Simulation summary

Task: estimate the r2SCAN meta-GGA result for interstitial oxygen close to the interface of amorphous Al2O3 with the (001) face of In2O3 in the bixbyite structure (5.0 Å from interface 1 in a-Al2O3, coordinated by 2 Al and 1 O in the 0 charge state and by 3 Al in the -2 charge state) (remark: one site in one model; a metastable level in HSE06; its depth differs with its charge; the same calculation in HSE06 missed its lab check).
Answer: 0/-1 thermodynamic transition level with respect to the VBM of bixbyite In2O3 1.51 eV and -1/-2 thermodynamic transition level with respect to the VBM of bixbyite In2O3 1.16 eV